Calculated properties

- indium gallium selenide InGa2Se3, freestanding sheet: DFT (PBE) (remark: doubtful: it includes the strain energy of another functional's geometry) enthalpy of formation -0.55 eV atom⁻¹
- hafnon (HfSiO4), (110) surface plane, t_film = 7.0 Å: DFT (PBE) surface energy per unit area 1.19 J/m²